| compound | symmetry | method | remark | result |
|---|---|---|---|---|
| Fe2SbF9 | C2 | DFT (PBE) | - | largest atomic magnetic moment 3.82 μ_B; μ0M 0.00 T; energy advantage of parallel spin alignment over the best alternative arrangement -241 meV per magnetic atom |
| CsTiO2 | I-42d | r2SCAN+U | - | largest atomic magnetic moment 0.59 μ_B; μ0M 0.00 T; energy advantage of parallel spin alignment over the best alternative arrangement -4.7 meV per magnetic atom |
| Fe2RbSe3 | Cmcm | r2SCAN+rVV10 | - | largest atomic magnetic moment 3.18 μ_B; μ0M 0.00 T; energy advantage of parallel spin alignment over the best alternative arrangement -470 meV per magnetic atom |
| TcKBr5 | C2/m | r2SCAN+rVV10 | the magnetic order is undecided | largest atomic magnetic moment 2.17 μ_B; μ0M 0.17 T; abs((N_↑ − N_↓)/(N_↑ + N_↓)) at EF 96 %; energy advantage of parallel spin alignment over the best alternative arrangement 0.0 meV per magnetic atom |
| CrBa3O5 | I4/mcm | DFT (r2SCAN) | - | largest atomic magnetic moment 1.46 μ_B; μ0M 0.00 T; energy advantage of parallel spin alignment over the best alternative arrangement -2 meV per magnetic atom |
| Co9O10 | C2 | r2SCAN+U | - | largest atomic magnetic moment 2.71 μ_B; μ0M 0.05 T; energy advantage of parallel spin alignment over the best alternative arrangement -108 meV per magnetic atom |
| K2CoO2 | P212121 | DFT (r2SCAN) | - | largest atomic magnetic moment 2.20 μ_B; μ0M 0.00 T; energy advantage of parallel spin alignment over the best alternative arrangement -40.7 meV per magnetic atom |
| Fe4Ac3LaO12 | R32 | r2SCAN+U | - | largest atomic magnetic moment 3.92 μ_B; μ0M 0.00 T; energy advantage of parallel spin alignment over the best alternative arrangement -266 meV per magnetic atom |
| Co2Fe2La | I4/mmm | DFT (PBE) | - | largest atomic magnetic moment 2.52 μ_B; μ0M 1.06 T; abs((N_↑ − N_↓)/(N_↑ + N_↓)) at EF 20 %; energy advantage of parallel spin alignment over the best alternative arrangement 38 meV per magnetic atom |
| VMnLa2O6 | P21/c | r2SCAN+U | - | largest atomic magnetic moment 4.14 μ_B; μ0M 0.00 T; energy advantage of parallel spin alignment over the best alternative arrangement -2.9 meV per magnetic atom |
| Cd2Pt5GdK | R-3m | DFT (r2SCAN) | - | largest atomic magnetic moment 7.07 μ_B; μ0M 0.47 T; abs((N_↑ − N_↓)/(N_↑ + N_↓)) at EF 8 %; energy advantage of parallel spin alignment over the best alternative arrangement 2 meV per magnetic atom |
| EuBi2 | I41/amd | DFT (r2SCAN) | - | largest atomic magnetic moment 6.88 μ_B; μ0M 0.00 T; abs((N_↑ − N_↓)/(N_↑ + N_↓)) at EF 0.0 %; energy advantage of parallel spin alignment over the best alternative arrangement -13 meV per magnetic atom |